DFT results

LiCdSb [P63mc]; PET-OMat-S+D3(BJ) (machine-learned potential); elastic constant C44: 14.35 GPa; Poisson's ratio (Hill average): 0.379; longitudinal speed of sound in a polycrystal: 3.154 km/s; transverse speed of sound in a polycrystal: 1.393 km/s; elastic Debye temperature: 164.0 K
tulameenite (FePt2Cu); optB88-vdW; volume: 13.9 Å³ per atom
Hf2TiPt9 [P-3m1, No. 164], -2.25% (0001) biaxial strain; PBEsol; lowest optical phonon at the zone centre (negative if imaginary): 76.30 cm⁻¹
zinc telluride [P6_422, No. 181], +1.2% (11-20) biaxial strain; bond-order (force field) (remark: doubtful: it relaxed to a cell whose proportions differ from the given one's by over 8%); lowest optical phonon at the zone centre (negative if imaginary): 39.82 cm⁻¹
YAuC2 [Amm2, No. 38], with the lattice vectors of YRhC2; r2SCAN; mean distance to the nearest neighbour: 1.878 Å; mean distance from the Au site to its 4 nearest neighbours: 2.094 Å
Ba6SnS8 [Fm-3m, No. 225]; PBEsol; volume: 32.4 Å³ per atom
InGaAl2N4 [I-42m, No. 121], +2.4% (001) biaxial strain; GW (G₀W₀@r²SCAN); calculated band gap: 3.23 eV
Mo2AuC [P6_3/mmc, No. 194]; PET-OMAD-S (machine-learned potential); elastic constant C44: 93.22 GPa; Poisson's ratio (Hill average): 0.328; longitudinal speed of sound in a polycrystal: 5.310 km/s; transverse speed of sound in a polycrystal: 2.686 km/s; elastic Debye temperature: 375.8 K